Calculated properties

HSE06 ΔSCF on r2SCAN+rVV10 geometries gives a Si atom (in I3Si; bonded to 3 I, and to O of the surface) of reacted SiI4 (split into I3Si (on O) and I (with no bond to the surface)) on amorphous Al2O3 surface with OH at an areal density of 7.2 nm⁻² (adsorbed at an areal density of 0.90/nm²) (remark: not checked against measurements; one small patch, and a learned potential made the glass; the surface is metastable, as it has a lower form; other products may be lower) a silicon 2p3/2 core-electron binding energy shift (ΔCEBE) from Si bonded to 4 I in gaseous SiI4 of -0.96 eV.